Computed values

anatase TiO2 [#141], chromium interstitial | HSE06 (remark: this charge state isn't settled) | d_min(Cr–O), q = +6: 1.62 Å | d_min(Cr–O), q = +5: 1.62 Å | d_min(Cr–O), q = +4: 1.73 Å | d_min(Cr–O), q = +3: 1.91 Å | d_min(Cr–O), q = +2: 1.94 Å